We ran RPBE//rev-vdW-DF2 on the reaction Si3H8* → SiH3SiHSiH3* + H* on Si-terminated tetragonal MoSi2(112) precovered with 4.0 N(CH3)2 per nm² (1.24 nm² cell) (remark: the reactant is unbound in this method, so this means little) and found that its reaction barrier measured from the adsorbed reactant is 2.31 eV.
We ran HSE06 on Ru on Al's site in GaAl3P4 (P-43m) (an ordered alloy) and found that its zero-phonon energy for electron capture at a centre of charge +1 is 1.26 eV, its dFC (electron capture, initial charge state +1) is 0.22 eV, its ⟨ħω⟩ (e⁻ capture, initial q = +1) is 37 meV, its lower bound on the HR factor for electron capture at charge +1 is 6.0, its configuration-coordinate crossing-point barrier for electron capture by the +1 charge state is 1.20 eV and its peak photon energy emitted if electron capture by the +1 charge state is radiative is 1.04 eV.
We ran ωB97M-V/SMD//B3LYP-D4 on the aqueous cleavage of the Sn-O bond of Sn(OH)3-OZn(OH)(H2O)2 (a cluster model of an oxide of In, Ga, Zn or Sn, such as IGZO or ITO) by acid hydrolysis with H3O⁺ (reactants plus 3 explicit H2O, etchant conc. 1 M, hydrolysis route) (remark: this method missed its lab check; includes the metal's uptake of water; the metal may hold too few waters; forms with a further bridge, which can be much lower, were left out) and found that its ΔG(separated reactants → reactant complex) at 25 °C is -141.0 kJ/mol, its transition-state Gibbs energy measured from the separated reactants, for breaking of the Sn-O bond and transfer of H, 25 °C is -87.7 kJ/mol and its relative Gibbs energy of the post-reaction complex (25 °C, separated reactants as zero) is -114.3 kJ/mol.
When the etch step *AsH + HF(g) → F (on 1 Ga) + *AsH-H (HF splitting its H-F bond; once the site has reacted with 1 HF) on adsorbate-free GaAs(110) (simulation cell of 1.35 nm²) is calculated with r²SCAN+rVV10, the ZPE correction to the activation energy from the adsorbed state is -0.10 eV, the zero-point energy difference, transition state minus isolated reactants is -0.07 eV, the ΔZPE for reactant adsorption is 0.03 eV and the ZPE correction to ΔE_rxn (product relative to separated reactants) is -0.01 eV.
When SiH4 on Br-precovered Mo(321) (6.3 Br/nm²) (in-plane cell area 1.11 nm²) is calculated with rev-vdW-DF2 (remark: the layer rearranges into a higher form than its reference, and a lower one may exist; an adsorbed state may be short-lived; it may split as it lands), the shortest Si-Mo distance (adsorbate Si, surface Mo) is 2.47 Å, the shortest H-Mo distance (adsorbate H, surface Mo) is 1.82 Å and the maximum Si–H bond distance in the adsorbate is 1.74 Å.
We ran HSE06 on a Si dangling bond (backed by three C) with B in place of the Si near the interface of SiO2 on the polar faces of 4H-SiC (model 3) (0.7 Å into the 4H-SiC from interface 1, the Si face, (0001), of 4H-SiC against SiO2) (remark: one site in one model; one charge is only metastable; this method missed its lab check) and found that its -1/-2 trap level above the valence band edge of 4H-SiC is 3.74 eV.
We ran HSE06 on r²SCAN geometries on an O atom (bonded to 2 In and 2 Zn; 2.93 Å from the defect) at an O vacancy holding two H (charge +2; as one H on metal and a hydroxyl; the missing O was bonded to 4 In; nearest metals In at 2.1 Å, In at 2.3 Å, In at 2.3 Å, In at 2.7 Å and Zn at 3.7 Å) in amorphous In-Zn-O with In:Zn = 2:1 (remark: such values missed their lab check; a learned potential made the glass) and found that its ¹⁷O C_Q is 4.33 MHz.
We ran PBEsol on HSE06 geometries on Si on Al's site next to Zr on Al's site in wurtzite AlN (P63mc) (charge +1, spin 1/2, about C1 symmetry, nucleus: N with 1 Si at 1.73 Å, 2 Al at 1.91 to 1.92 Å and 1 Zr at 2.16 Å, 2.16 Å from the atom with the most spin) and found that its isotropic hyperfine parameter A_iso of ¹⁴N is 3.75 MHz, its ¹⁴N anisotropic hyperfine constant b (A∥ = a + 2b) is 1.32 MHz, its ¹⁴N quadrupole coupling constant e²qQ/h is -0.98 MHz and its spin-up minus spin-down electron count in the atom's Voronoi cell is 0.051 electrons.
When a bilayer of GaSe-type GaInS2 (S-In-Ga-S from the bottom) on SnSe2 sliding from AbC AccA to AbC BaaB stacking (atomic planes listed from the bottom, A/B/C for anions, layers strained to share one in-plane unit cell) is calculated with rev-vdW-DF2 (remark: not checked against measurements), the a is 3.783 Å, the change in the potential step ΔV = V(vacuum above) − V(vacuum below) is -41.0 mV and the half the magnitude of the change in 2D out-of-plane polarization on switching is 0.181 pC/m.
We ran LAK on r²SCAN geometries on α-Ga2O3 (R-3c) with W on 1.56% of the Ga sites (6.5×10²⁰ cm⁻³) (periodic array of neutral dopants, at the undoped r2SCAN lattice, no spin-orbit coupling) (remark: not checked against measurements) and found that its computed mean energy of the in-gap dopant band (majority spin, VBM = 0) is 3.58 eV, its computed lowest energy of the dopant-induced majority-spin band in the gap, referenced to the top of the valence band is 3.54 eV, its computed upper limit of the majority-spin band of impurity gap states above the valence-band maximum (VBM) is 3.66 eV, its fractional occupation of the majority-spin impurity band in the band gap is 100 %, its proportion of the impurity-induced majority-spin gap states residing on tungsten is 79 % and its weight on the first coordination shell of W of the majority-spin impurity band (IB) within the bandgap is 12 %.
We ran r²SCAN+rVV10 on a surface Pd atom (bonded to 9 Pd, and to F of the adsorbate; level with the adsorbate-free surface's top heavy atom; one of 6 alike) beside reacted F2 (split into 2 × F (on Pd)) on adsorbate-free Pd(111) (coverage 0.95 × 10¹⁴ cm⁻²) (remark: other products may be lower) and found that its shortest Pd-Pd bond distance is 2.69 Å, its upper end of the Pd–Pd bond-length range is 2.90 Å and its Pd–F bond length to the adsorbate is 2.24 Å.
When the reaction Ge-S + HBr → Ge-Br + H-S of one molecule with one Ge-S bond in a-GeS2 (lowest value found among bonds of this type) is calculated with rev-vdW-DF2 on r²SCAN+rVV10 geometries (remark: the same calculation in r2SCAN+rVV10 missed its lab check on reaction energies; a learned potential made the glass; the attacked bond doesn't fully break), the energy of reaction from the separated gas molecule and glass, negative when energetically favored is -1.02 eV.
When the etch step (*GeF)(*Si)2SiF + H(g) → (*Si)2SiHF + *GeF• (H• breaking the Si-Ge dimer bond, from the Si side) on Si0.5Ge0.5(100)-2×1 with one F saturating the dangling bond of each dimer atom (at a site with one Si that starts bonded to F at 1.60, Si at 2.35, Si at 2.36 and Ge at 2.47 Å, whose 2.47 Å bond breaks, 1.22 nm² cell) is calculated with r²SCAN+rVV10 (remark: not checked against measurements; one random arrangement of the alloy), the E(product) − E(separated reactants) is -1.92 eV.
We ran HISS on a near-interface Si dangling bond with three Si back-bonds at HfSiO4/Si(001) (0.5 Å into the Si from interface 2, the lower (001) face of Si against HfSiO4, total charge 0, reaction: Si-Cl + H2O → Si-OH + HCl) (remark: one path at one site in one model; not checked against measurements) and found that its energy of reaction (final minus initial state) is 1.38 eV.
We ran r²SCAN on F_O-doped α-Ga2O3 (R-3c) at 4.17% O-site occupancy (2.6×10^21 cm^-3) (periodically repeated neutral dopants, lattice constants fixed at the undoped r2SCAN values, no SOC) (remark: not checked against measurements) and found that its band velocity renormalization v/v_undoped at the Fermi surface (corrected for Brillouin-zone folding) is 1, its Bloch spectral weight of the unfolded band at the Fermi level EF is 97 %, its relative F weight in the band's Fermi-surface states is 1.5 % and its host band weight on the substitution site before doping (at the Fermi surface) is 2.1 %.
When an O atom (bonded to 1 In and 2 Ga; 3.88 Å from the defect) at an O vacancy (charge +2; the missing O was bonded to 1 In and 2 Ga; nearest metals Ga at 2.1 Å, Ga at 2.2 Å, In at 2.8 Å, In at 3.4 Å and In at 3.5 Å) in amorphous In-Ga-Zn oxide (In:Ga:Zn = 3:1:1) is calculated with HSE06 on r²SCAN geometries (remark: such values missed their lab check; a learned potential made the glass), the ¹⁷O C_Q is 4.48 MHz.
We ran RPBE on r²SCAN geometries on Ca diffusion via vacancies in MoN (molybdenum mononitride) (Pnma) (on the Mo site, paired with a V_Mo, axes b < c < a) (remark: not checked against measurements; the perfect host can distort, which makes this less sure; a structure wasn't relaxed in its final electronic state; activation energies built on it missed their lab check) and found that its migration energy along [010] is 3.09 eV, its upper limit of the migration energy within the (100) plane is 3.19 eV, its upper-bound activation energy for migration in three dimensions is 3.44 eV and its maximum saddle-point energy of the dopant-moving jumps, with the lowest dopant–vacancy pair as zero is 0.64 eV.
We ran r²SCAN with HSE06 band edges on Ru_i in tetragonal magnesium fluoride (remark: a lower state may be missing; an unsure finite-size correction) and found that its zero-phonon transition energy for hole capture by the q = +1 defect is 5.02 eV, its relaxation energy for hole capture in charge state +1 is 2.45 eV, its mean phonon energy of the q → q + 1 hole-capture transition with q = +1 is 50 meV, its lower bound to the Huang-Rhys S factor for hole capture at a centre in charge state +1 is 49.2, its classical barrier for nonradiative hole capture in charge state +1 is 0.67 eV and its emission linewidth at 300 K for hole capture by the +1 charge state is 0.95 eV.
We ran r²SCAN-D4//ωB97X-D3(BJ) on the gas-phase dissociation Ru(NH2)(hfac)(CO)2 → Ru(NH2)(CO)2 + hfac (hfac: hexafluoroacetylacetonato) (remark: not checked against measurements) and found that its BDE(0 K) is 3.70 eV.
We ran TASK on r²SCAN geometries on rutile GeO2 (P42/mnm) with W on 4.17% of the Ge sites (1.5×10²¹ cm⁻³) (periodic array of neutral dopants, at the undoped r2SCAN lattice, site symmetry mmm, no spin-orbit coupling) (remark: not checked against measurements; another form is close in energy, and other methods may prefer it) and found that its relative conduction band velocity at EF assuming one electron per dopant (doped over undoped, with the dopant-array band-folding correction) is 0.92, its unfolded conduction band (CB) weight at the Fermi level for an electron density equal to the dopant density is 91 %, its projection of the conduction band onto W atoms at the Fermi energy for one electron per dopant atom is 2.5 % and its site-projected conduction-band weight (replaced atom, before doping, at the level reached with one electron per dopant) is 2.4 %.
We ran RPBE//rev-vdW-DF2 on the reaction Al(iPr-amd)Cl2* → Al(iPr-amd)Cl* + Cl* on Al/Cu-terminated θ-CuAl2(101) (iPr-amd: N,N'-diisopropylacetamidinate) (remark: this method puts whole depositions too far uphill) and found that its reaction energy at infinite separation of the adsorbed species is -0.36 eV.
When a thermal ALD TiSi2 film on a C54-TiSi2(131) substrate (cell axes ordered a < b < c) with mixed Si/Ti termination, dosed with Ti[N(CH3)2]4, then SiH2Cl2 (doses: 10 Pa for 2 s then 100 Pa for 10 s, with 5 s purges) is calculated with a mean-field microkinetic model on RPBE//rev-vdW-DF2 (worse than guessing on published processes) (remark: this model missed its lab check; the model has no sink for the precursor's carbon, so any that stays limits growth; saturation is unsure, as dense layers rebuild the surface; no growth of TiSi2; that may be false, as this functional puts deposition too far uphill), the net growth per cycle (GPC) of Si at 400 °C is 0.00 atoms/nm² and the net growth per cycle (GPC) of Ti at 400 °C is 0.00 atoms/nm².
We ran DD-r²SCAN on the As_Si-Pt_Si associate in Si (silicon) (M_tot = 0 μ_B at q = +1, M_tot = 1 μ_B at q = 0) and found that its total mass-weighted distortion ΔQ (+1/0) is 1.58 amu^½ Å and its largest atomic displacement between the +1 and 0 charge states is 0.10 Å.
We ran r²SCAN+rVV10 on rev-vdW-DF2 geometries on an ordered monolayer of the carboxylic acid C7H5F9O2 (R-COOH → RCOO* + ½ H2, R = 1H,1H,2H,2H-perfluorohexyl) on bare Ni(111) substrate (1-molecule cell, 2.75 molecules/nm²) (remark: not checked against measurements; uncertain by about 0.2 μB) and found that its Δμ_spin of the ferromagnetic slab (coated − uncoated) is 0.4 μB per molecule.